Task: estimate the r²SCAN+rVV10 result for B substituting for N (3-fold site) in W2N3 (P63/mmc) (1 in 24).
Answer: density of electronic states g(E) within roughly 0.4 eV on either side of the Fermi level 0.206 states/eV per atom

Task: estimate the r²SCAN+D3(BJ) result for I substituting for S in LuSBr (Pmmn) (1 in 8).
Answer: substitution energy 2.7 eV